Computed values

SrCaIrZn (R3m) by r2SCAN+rVV10 → ⟨q_Bader⟩(Sr) 1.14 e, ⟨q_Bader⟩(Ca) 1.00 e, ⟨q_Bader⟩(Ir) -1.96 e, ⟨q_Bader⟩(Zn) -0.17 e